* InGaZnO4 (amorphous, low density, 5.53 g/cm³), O atom (bonded to 1 Ga and 3 Zn; 3.72 Å from the defect) at an O vacancy holding two H (charge +2; as one H on metal and a hydroxyl; the missing O was bonded to 1 In and 2 Ga; nearest metals Ga at 1.7 Å, In at 2.2 Å, Ga at 2.5 Å, Zn at 3.0 Å and Ga at 3.5 Å): HSE06 on r2SCAN geometries (remark: such values missed their lab check; a learned potential made the glass) NQCC C_Q for ¹⁷O -1.30 MHz